Calculated properties

Compound  Space group  Case  Method  Remark  Isotropic ⁷³Ge hyperfine coupling a [MHz]  Axial ⁷³Ge hyperfine coupling b (A∥ = a + 2b) [MHz]
rutile GeO2  P42/mnm  Os on Ge's site, charge +1, spin 3/2, about D2h symmetry, nucleus: Ge with 6 O at 1.87 to 1.95 Å, 3.48 Å from the atom with the most spin, mean of 4 alike  DD-PBE0 on HSE06 geometries  the ground state is unsure; the isotropic part lacks core polarization  -1.21  -0.14
Ge  -  Co<sub>Ge</sub> defect, at the measured lattice, charge -1, spin 1, about C3v symmetry, nucleus: Ge with 4 Ge at 2.45 to 2.47 Å, 3.97 Å from the atom with the most spin, mean of 3 alike  PBEsol on HSE06 geometries  a mean over unlike nuclei or directions; sensitive to the k-mesh; the isotropic part lacks core polarization  -4.54  0.22
zincblende Si<sub>0.5</sub>Ge<sub>0.5</sub>  F-43m  Co<sub>i</sub> defect, an ordered alloy, charge +1, spin 1, about Td symmetry, nucleus: Ge with 4 Si at 2.40 Å, 4.86 Å from the atom with the most spin, mean of 4 alike  HSE06  the isotropic part lacks core polarization  1.25  0.05